First-principles data

RuCl4 adsorbed on Al-terminated RuAl(100) precovered with 6.5 CH3 per nm² (1.07 nm² cell) was studied in RPBE//rev-vdW-DF2 (remark: the same calculation in rev-vdW-DF2 missed its lab check on clean surfaces; the layer rearranges into a higher form than its reference, and a lower one may exist), where its adsorption energy, with more negative values meaning stronger binding equals 0.07 eV and its ΔΔE_ads vs. clean surface (positive = weaker binding) equals 5.57 eV.

PH3 adsorbed on Si(100)-(2×1), with one Br on each dimer atom (coverage 0.85 per nm², intact) was studied in rev-vdW-DF2//r2SCAN+rVV10 (remark: not checked against measurements), where its E_ad (negative values indicate attraction to the surface) equals -0.16 eV.

CH₃NCH₂* on Pt(111) was studied in r2SCAN+rVV10//rev-vdW-DF2 (remark: the same calculation in rev-vdW-DF2 missed its lab check), where its adsorption energy, with more negative values meaning stronger binding equals -1.99 eV and its formation energy relative to CH₄(g), NH₃(g) and H₂(g) equals 1.50 eV.

Within rev-vdW-DF2, Si₂H₆ on N(CH₃)₂-covered, Si-terminated TaSi₂(101̄2) (N(CH₃)₂ coverage 3.9 nm⁻²) (cell cross-section 1.53 nm^2) (remark: this method missed its lab check on clean surfaces; an adsorbed state may be short-lived) is found to have an adsorption energy, with more negative values meaning stronger binding of -0.33 eV.